Computed values

| compound | space group | system | theory | remark | result |
|---|---|---|---|---|---|
| the gas-phase dissociation MoHF3 → MoHF2 + F | - | - | CCSD(T)//ωB97X-D3(BJ) | not checked against measurements | BDE(0 K) 5.17 eV |
| gas-phase reaction AlH(NMe2)2 → Al(NMe2)2 + H | - | - | CCSD(T)//PBE0-D3(BJ) | not checked against measurements | ΔH_diss(298 K) of the bond 365.0 kJ/mol |
| 2-atom Ti cluster on the bare TiN(100) surface | - | lowest form found, unreacted with the surface | DFT (PBEsol) | the same calculation in r2SCAN+rVV10 missed its lab check | average adatom–adatom binding energy per atom of the cluster, isolated-adatom reference (positive = attractive) 0.80 eV; E_detach (one atom to an isolated adatom) 1.61 eV; ΔE per atom relative to bulk metal 1.58 eV; mean adsorption energy per atom relative to free atoms (positive = exothermic) 4.25 eV |
| AA-stacked bilayer WS2 (parallel, AbA AbA) | - | at -4% biaxial strain, sites lettered from the bottom, anions in capitals | HSE06-D3(BJ) on r²SCAN+rVV10 geometries | not checked against measurements; sensitive to the layer spacing, which this method didn't relax | energy measured from that of the AbA BcB registry 111.51 meV per unit cell |
| amorphous hydrogenated silicon carbide (a-SiC:H) containing 42 at.% hydrogen (Si40C44H60 model) | - | reaction Si-C + H2O → Si-OH + H-C of one molecule with one Si-C bond, at one 1.86 Å bond picked as typical, with the attacked Si bonded to 1 H and 3 C, and the leaving C to 4 Si at angles of 95°, 104° and 109° to the bond | r²SCAN on r²SCAN+rVV10 geometries | not checked against measurements; the glass is a bond-switching model | reactant complex energy with respect to the isolated molecule and the empty glass -0.07 eV |
| SiHN(CH3)2* decomposition to N(CH3)2* + SiH* on an Si-terminated PtSi(011) slab with axes labelled so that b < a < c | - | - | optB88-vdW//rev-vdW-DF2 | not checked against measurements | surface reaction energy ΔE, each adsorbate in its own cell 0.05 eV |
| adlayer of tmeda on Si-terminated NiSi2(111) | - | 1.54 nm² cell, tmeda: tetramethylethylenediamine | r²SCAN+rVV10//rev-vdW-DF2 | not checked against measurements; lies above a mixture of thinner and denser layers in rev-vdW-DF2 | mean adsorption energy (per adsorbate, negative for favorable adsorption) at a surface density of 2.0 nm⁻² -1.31 eV |
| Ru(C6H6)(chd) adsorbed on Ru(10-11) | - | chd: 1,3-cyclohexadiene | detailed balance with unit sticking on optB88-vdW//rev-vdW-DF2 | the same calculation in rev-vdW-DF2 missed its lab check on binding energies | log10 k_des(200 °C) in s⁻¹ -1.7; log10 k_des(300 °C) in s⁻¹ 1.7; log10 k_des(400 °C) in s⁻¹ 4.1 |
| InGaZnO4 | P2/m | P on O's site, with its cations ordered, on the O site with 3 In + 1 Zn neighbours at a mean 2.12 Å, net spin 0 μB at charge +7 and 1 μB at charge +6, in a metastable form at charge +6 | HSE06 + one-dimensional multiphonon theory | it has rearranged away from the named sites; one charge is never the lowest (negative U); an unsure charge correction; from an extrapolated curve; near or past the s-wave limit, so it only shows fast capture; such values missed their lab check badly, and real capture can be far faster | direct MPE electron capture cross section at 300 K (initial charge +7) 4.7e-11 cm²; direct MPE electron capture cross section at 150 K (initial charge +7) 9.6e-11 cm²; direct MPE electron capture cross section at 450 K (initial charge +7) 3e-11 cm²; direct multiphonon electron capture coefficient at 300 K for the defect in charge state +7 0.0011 cm³/s; local Arrhenius activation energy of the electron-capture cross-section σ_n at about 300 K, trap charge +7 before capture -0.03 eV |
| the reaction SiCl2N(CH3)2* → N(CH3)2* + SiCl2* on Si-terminated MnP-type RhSi(011) (axes b < a < c) | - | - | harmonic transition-state theory on r²SCAN+rVV10//rev-vdW-DF2 | the same calculation in rev-vdW-DF2 missed its lab check on barriers | log10 of the forward rate constant in s⁻¹ at 200 °C 7.8; log10 of the forward rate constant in s⁻¹ at 300 °C 8.8; log10 of the forward rate constant in s⁻¹ at 400 °C 9.5; log10 of the reverse rate constant in s⁻¹ at 300 °C, per site at unit coverages 9.3 |
| Al-terminated γ-TiAl(110) with one Ti atom replaced by Mo at a depth of 1.3 Å | - | indices of the four-atom cell | BEEF-vdW on rescaled rev-vdW-DF2 geometries | the same calculation in rev-vdW-DF2 missed its lab check on pure metals | substitutional formation energy E_form (Mo supplied by solid molybdenum, Ti removed to solid titanium) 0.31 eV; energy of the impurity at this site relative to the same kind of site 4.2 Å deep (negative means more stable here) 0.03 eV |
| gas-phase reaction Al(N(CH3)2)3 → AlH(N(CH3)2)2 + CH3NCH2 | - | - | transition-state theory on r²SCAN-D4//PBE0-D3(BJ) with Lindemann falloff | the same calculation in ωB97M-V missed its lab check on main-group rates; the saddle lies below the separated products | log10 of the pressure-dependent rate constant in s⁻¹ at 300 °C and 100 Pa of N2 -1.4 |
| the reaction SiCl2SiCl3* → SiCl3* + SiCl2* on Si-terminated CoSi2(111) | - | - | optB88-vdW//rev-vdW-DF2 | the same calculation in rev-vdW-DF2 missed its lab check | activation energy from the adsorbed reactant 0.58 eV |
| CH2C(O)CC(C)O + O → CHC(O)CC(C)O + OH reaction with all species adsorbed on Mo(321) | - | - | rev-vdW-DF2 | this method missed its lab check | activation energy E_a (reference: reactants adsorbed separately) 1.16 eV |
| gas-phase reaction Sn(acac)2 → Sn(acac) + acac | - | acac: acetylacetonato | ωB97M(2)//PBE0-D3(BJ) | not checked against measurements | ΔH_diss(298 K) of the bond 357.2 kJ/mol |
| SiMe3(OMe) adsorbed on hydroxylated monoclinic HfO2(-111), with 2.3 terminal OH and 2.3 bridging OH per nm² | - | coverage 0.76 per nm², reacted: split into SiC3H9 (on O) and CH3O (on Hf), 1 Si-O bond opened | HSE06-D3//r²SCAN+rVV10 | not checked against measurements; other products may be lower | E_ads for reactive adsorption from the gas phase (negative if exothermic) -1.57 eV |
| the gas-phase dissociative electron attachment e⁻ + SiCl2(OH)2 → SiCl(OH)2⁻ + Cl | - | - | r²SCAN-D4//ωB97X-D3(BJ) | not checked against measurements | thermodynamic threshold energy at 0 K 3.02 eV |
| 4H-carborundum | #186 | B_C–H_i, 4H polytype, charge -1, spin 1/2, on the quasi-cubic site of C, about Cs symmetry | HSE06 hybrid DFT | this charge is never the stable one | total spin population on the B atoms 0.08 electrons; total spin population on the C atoms 0.26 electrons; total spin population on the H atoms 0.16 electrons; total spin population on the Si atoms 0.50 electrons |
| clean cubic TaN(100) in a distorted geometry | - | Mo atom (bonded to 6 F, and to N of the surface) of intact adsorbed MoF6, coverage 0.65 per nm² | r²SCAN+rVV10 | the thin slab distorts; the surface is metastable, as it has a lower form; at best metastable, as a reacted form is lower | shortest Mo–F bond length 1.91 Å; longest Mo-F bond distance 2.14 Å; Mo–N bond length to the surface 2.19 Å; z − z(top heavy atom of the adsorbate-free surface) 1.5 Å |
| β-Si3N4(0001) with 6.0 NH2 and 6.0 NH per nm² | - | N atom (in Cl3H2NTa; bonded to 2 H and Ta) of the adsorbed product of the step N-TaCl4* + NH3 → N-TaCl3(NH2)* + HCl (earlier: TaCl5 binds at N-H and loses Cl as HCl), coverage 0.67 per nm² | PBEsol ΔSCF on r²SCAN+rVV10 geometries | its lab check passed, but had no case like this; the product may have lower forms | N 1s binding energy (referenced to the vacuum level of the adsorbate-free surface, calibrated to one measured line) 401.57 eV; ΔBE(N 1s) vs. the substrate peak 1.02 eV |
| the reaction C6H6* → cyclo[CCHCHCHCHCH]* + H* on Si-terminated tetragonal MoSi2(112) precovered with 16.9 Si per nm² | - | 1.24 nm² cell | harmonic transition-state theory on optB88-vdW//rev-vdW-DF2 | the same calculation in rev-vdW-DF2 missed its lab check on clean surfaces' barriers; the layer has a lower arrangement that the search missed; the surface itself rearranges; counts from the reactant's rearranged layer; the top may be too high, as its layer is in a higher form than the reactant's | log10 of the reaction probability per incident gas molecule at 300 °C -9.9 |
| a 5-layer stack of MoS2 in AbA BcB CaC AcA CaC stacking | - | sites lettered from the bottom, anions in capitals | r²SCAN+rVV10 | not checked against measurements | valence-band maximum (VBM) at Γ vs. vacuum above the slab -5.541 eV; VBM weight on layer 1 from the bottom 3 %; VBM weight on layer 2 from the bottom 20 %; VBM weight on layer 3 from the bottom 40 %; VBM weight on layer 4 from the bottom 30 %; VBM weight on layer 5 from the bottom 7 % |
| ferroelectric orthorhombic phase of ZrO2 with 6.25% Si on cation sites, the dopants filling neighbouring cation layers perpendicular to [010] one after another | - | stress-free, Zr30Si2O64 cell | r²SCAN+rVV10 | - | volume/cation 33.76 Å^3; d_polar, anion average, referenced to fluorite sites 0.218 Å |
| fifth transition state in the aqueous cleavage of the Si-N bond of Si(NH2)2(OH)-NHSiH3 (a cluster model of silicon nitride) by H2SO4 | - | 3 further explicit waters, etchant at 1 mol/L, its parts already together, associative path; at this point: Si-O forms | B3LYP-D4/C-PCM | - | internuclear distance of the scissile Si–N bond to the leaving group 1.896 Å; imaginary-mode frequency ν_i (magnitude) 81 cm^-1; Si-O distance (forming bond) 2.652 Å; angle between the incoming and leaving groups at the reaction center 70 degrees |